DFT results

DFT (LDA) gives ordered PtIn1.5Ga0.5 [No. 115] (uniaxial strain ∥ [100]: +2%) a calculated VBM–CBM gap of 0.00 eV.
rVV10 gives Cs2PdCl4 [P4/mmm] a calculated VBM–CBM gap of 1.66 eV.